Simulation summary

r2SCAN-D4//ωB97X-D3(BJ) predicts that gaseous IrFCl3 (name: trichlorofluoroiridium) (remark: not checked against measurements; includes a large, rough spin-orbit shift; an electronic state is unsure) has a vertical ionization energy of 10.30 eV.

r2SCAN+rVV10 gives the reaction Si-CH3 + H2 → Si-H + CH4 of one molecule with one Si-CH3 bond in hydrogenated amorphous silicon-carbon alloy (a-SiC:H) with 42 at.% H (model composition Si40C44H60) (at one 1.86 Å bond picked as typical, with the attacked Si bonded to 4 C, and the leaving C to 3 H and 1 Si at angles of 107°, 113° and 114° to the bond, in the product) (remark: the glass is a bond-switching model) a distance from the attacked Si to the molecule's attacking H of 1.49 Å.

rev-vdW-DF2 gives the band of the Si-O stretch of OH bonded to Si (mixed with the motion of the slab's own bonds; the lower in wavenumber of 2 such; one mode per cell) at the reacting site before the step O-H* + SiHCl3 → O-SiHCl2* + HCl on amorphous SiO2 with 4.1 OH per nm² (1.5 nm² cell) (remark: not checked against measurements; one small patch, and a learned potential made the glass; less sure, as it couples to atoms that were held) an infrared intensity (per cell, field normal to the surface) of 1.5 km/mol.

HSE06 predicts that the point defect Au_i in monoclinic HfO2 (charge +2, spin 1/2, about Ci symmetry, nucleus: O with 1 Au at 2.10 Å and 3 Hf at 2.18 to 2.21 Å, 2.1 Å from the atom with the most spin, mean of 2 alike) (remark: this charge is never the stable one) has a net p spin on the atom (in its PAW sphere) of 0.121 electrons.

r2SCAN+rVV10 gives a surface Si atom (bonded to 3 Si, and to Hf of the adsorbate; 0.1 Å above the adsorbate-free surface's top heavy atom) beside the adsorbed product of the step Si-H* + HfCl4 → Si-HfCl3* + HCl on H/Si(111) (1 ML, one H on each top Si) (θ = 0.87 nm⁻²) (remark: the product may have lower forms) a bond length Si-Si of 2.36 Å and a bond length Si-Hf (to the adsorbate) of 2.69 Å.

PBE0-D3(BJ)//ωB97X-D3(BJ) gives the electron-attachment-induced fragmentation of vapor-phase Zr(SiH3)Cl3 into Zr(SiH3)Cl2⁻ and neutral Cl (remark: not checked against measurements) a thermochemical threshold energy at 0 K of 3.29 eV.

r²SCAN gives an O atom (bonded to 1 Ga and 2 Zn; 2.49 Å from the defect) at an O vacancy holding one H (charge -1; as H on metal; the missing O was bonded to 2 Ga and 1 Zn; nearest metals Ga at 1.9 Å, Zn at 1.9 Å, Ga at 2.4 Å, Zn at 3.2 Å and Ga at 3.3 Å) in amorphous Ga-Zn oxide (Ga:Zn = 1:1) (remark: not checked against measurements; a learned potential made the glass; metals trap two of the electrons, and in HSE06 such forms are almost never as stable as charge +1; without the cell's charged background, about 0.2 eV higher per unit of positive charge; with the core hole its sign may differ) an initial-state O 1s binding-energy shift (relative to its element's mean in the defect-free film) of -0.85 eV and an initial-state O 1s binding-energy shift (relative to the same atom without the defect) of -0.07 eV.

rev-vdW-DF2 gives the reaction N2H4* → NH2NH* + H* on Mo(110) precovered with 2.3 (Cp) per nm² (1.75 nm² cell) (remark: this method missed its lab check on clean surfaces' barriers; the barrier may be too high, as the path starts above the reactants' lowest state) an activation barrier from the adsorbed reactant of 0.57 eV and a reverse activation barrier from the separately adsorbed products of 2.01 eV.

RPBE-D3//r2SCAN+rVV10 predicts that HfCl4(ads) on diamond(111) with one C–H bond per topmost C atom (not dissociated, surface concentration 1.14E14 cm-2) (remark: not checked against measurements) has an adsorption energy (negative if bound) of -0.39 eV.

PBEsol predicts that the exchange of a solute Cu atom with a neighboring W vacancy in W (Im-3m, no. 229) (jump vector (0.5, 0.5, 0.5) in fractional coordinates, jump length 2.74 Å) (remark: not checked against measurements) has an energy barrier of 0.49 eV.

ωB97M-V//ωB97X-D3(BJ) gives the S⁻ + WO2⁺ ion-pair channel of gas-phase WO2S under electron impact (remark: not checked against measurements) a thermochemical threshold energy at 0 K of 11.01 eV.

LC-ωPBE-D3(BJ)/SMD//B3LYP-D4 predicts that aqueous-phase HF attack cleaving the Hf–N linkage of the Hf(OH)3-NH2 cluster representing an oxidized hafnium nitride surface (plus 3 explicit H2O, etchant conc. 1 M, route beginning with attachment of the incoming group to the metal) (remark: this method missed its lab check; includes the metal's uptake of water; the metal may hold too few waters) has a Gibbs energy of the reactant complex relative to the separated reactants (25 °C) of -138.0 kJ/mol, a Gibbs energy of the first transition state relative to the separated reactants (Hf-F forms, 25 °C) of -94.7 kJ/mol, a Gibbs energy of the intermediate relative to the separated reactants (with the bond whole and a new group other than water on the metal, 25 °C) of -175.6 kJ/mol, a Gibbs energy of the second transition state relative to the separated reactants (Hf-N breaks, 25 °C) of -114.8 kJ/mol and a Gibbs energy of the product complex relative to the separated reactants (25 °C) of -167.2 kJ/mol.

HSE06 on r2SCAN geometries predicts that the Al PKA in Al2O3 (corundum-type, 6-fold O coordination, 190-atom cell, T = 0 K, single 88.7 eV recoil event along [1 -0.1 -0.9 0.02], 42° from the vector to a bonded neighbor, aimed to pass 0.5 Å from the Al atom 2.8 Å ahead) (remark: not checked against measurements) has an energy stored in the relaxed damage of 7.15 eV.

HSE06 on r2SCAN geometries predicts that an O atom (bonded to 2 In and 2 Zn; 3.51 Å from the defect) at interstitial H (charge -1; as a hydroxyl; nearest metals In at 2.6 Å, Zn at 2.6 Å, Ga at 3.0 Å, Ga at 3.0 Å and Ga at 3.1 Å) in InGaZnO4 (amorphous, low density, 5.24 g/cm³) (remark: such values missed their lab check; a learned potential made the glass; metals trap two of the electrons, and in HSE06 such forms are almost never as stable as charge +1) has a quadrupole coupling C_Q of ¹⁷O of -1.89 MHz.

scalar-relativistic CCSD(T) predicts that the Ti + I system (two neutral atoms in free space) (unrestricted formalism, lowest electronic state obtained) (remark: less sure, as one determinant describes the pair poorly; unlike r2SCAN's) has a net number of unpaired spins (2 Å apart) of 1.

ωB97X-D3(BJ) gives gaseous IrF2Cl⁻ (doublet, anion of: chlorodifluoroiridium) (remark: a ground state's spin is unsure) a zero-point energy of 0.122 eV.